DFT results

crystal, case, theory, Δ_rH(298 K) [eV]
the reaction Ru(C6H6)(tmm)(g) + 2 N2H4(g) → Ru(s) + C6H6(g) + 4 HCN(g) + 5 H2(g), tmm: trimethylenemethane, CCSD(T) with measured sublimation enthalpies, 1.37